Simulation summary

r²SCAN predicts that ZnBa₂TeO₆ in R3̄m has a separation between the STH level and the top of the valence band of 1.79 eV and a self-trapping energy of the hole polaron of 0.53 eV.
Our DFT code (PBEsol) gives TiN: the TiN(001) surface with 1 Al and 2 H added, structure c121c7 an energy referenced to the starting point of -7.21 eV.
learned potential, on a structure that it relaxed and DFT didn't gives the (131) surface of LaNiGe2 in Cmcm an adsorption energy of atomic hydrogen with the structure optimized and evaluated by a machine-learning potential of -0.10 eV, a ΔE_ads of CH₃ (ML potential for both geometry optimisation and energy) of 0.53 eV and a ΔE_H* − ΔE_CH₃* (ML potential, structure optimized with the same potential) of -0.63 eV.
r²SCAN predicts that GdOBr in P-6m2 has a ΔH_f of -2.95 eV per atom.
VASP (PBEsol with hybrid band edges) predicts that (Mg, Cl)-codoped CuInS₂ (10^19 and 10^18.8 cm⁻³, respectively) grown with copper share 0.1 and anion share 0.4 at 400 °C has a thermal ionisation energy of the acceptor of 0.0826 eV, a log₁₀ of the charge carried by compensating defects in e per cm³ of 18.49 and a supersaturation of the dopant of 0.429 eV.
Our DFT code (r²SCAN) predicts that GaSb with 40% AlSb, doped with 10^18 cm⁻³ Zn, grown at 520 °C with anion share 0.5 and 10^−3 bar of hydrogen, annealed at 350 °C has a log₁₀ of the hole density in cm⁻³ of 17.93, a log₁₀(solubility/cm⁻³) of 20.45 and a supersaturation of the dopant of -0.845 eV.
r²SCAN predicts that KBr₂F in P6̄m2 has a ΔH_f of -1.45 eV per atom.
r²SCAN gives NaGaF4 in Cmcm a net spin moment of 0.00 Bohr magnetons per atom.